DFT results

With r2SCAN, we obtain for NaP4N7 [Pmn21, #31] a conduction-band effective mass along c of 0.54 m_e, a b-axis electron effective mass of 4.6 m_e and an electron m* (∥ a) of 5.4 m_e.
Calculations on Ti6OS2 [C2/m] with r2SCAN yield a ⟨q_Bader⟩(Ti) of 0.86 e, a ⟨q_Bader⟩(O) of -1.49 e and a ⟨q_Bader⟩(S) of -1.84 e.
With r2SCAN, we obtain for Hf4NbRh3 [Pmmm] an absorption cross section per particle volume (C_abs/V) for a small sphere immersed in water, 400 to 700 nm of 16 μm²/μm³ and an absorption cross section per particle volume (C_abs/V) for a small sphere immersed in water, 700 to 1350 nm of 4.2 μm²/μm³.
With r2SCAN, we obtain for SnAl2Ag2S6 [C2/m, #12] an energy separation between the two highest valence bands of 0.17 eV.
Calculations on PtHf2Si2 [P4/mbm, #127] with r2SCAN yield a formation enthalpy of -0.99 eV per atom.
Calculations on Bi2La6AsTe3 [C2/m, #12] with r2SCAN+rVV10 yield a plasma frequency of 2.80 eV, a root-mean-square Fermi velocity of 4.78 ×10⁵ m/s, a ρλ of 31.5 ×10⁻¹⁶ Ω m², a minimum plasma frequency of 2.46 eV, a largest principal plasma frequency of 3.04 eV and a ρ × λ (best axis) of 27.1 ×10⁻¹⁶ Ω m².
Calculations on ordered In0.25Ga0.5Al0.25 [P4/mmm, #123] with r2SCAN yield a R(450 nm) of 93 %, a R(550 nm) of 93 %, a R(633 nm) of 93 % and a R(650 nm) of 92 %.
Calculations on K2PrIO6 [Fm-3m] with r2SCAN yield a V/N of 15.1 A^3/atom.
With r2SCAN, we obtain for WNa6P4 [P63mc, #186] a CBM effective mass of 2.20 m_e.
With r2SCAN+rVV10, we obtain for Ag3TeSe [R-3m, #166] a formation enthalpy of 0.07 eV per atom.
Calculations on C8H9NO4S [P-1, #2] with r2SCAN+rVV10 yield an electron m* (∥ a) of 2.1 m_e and a me* at 8° from [01−1] of 23 m_e.
With r2SCAN, we obtain for Ga4MgSr5 [P4/mmm, #123] a V/N of 30.6 A^3/atom.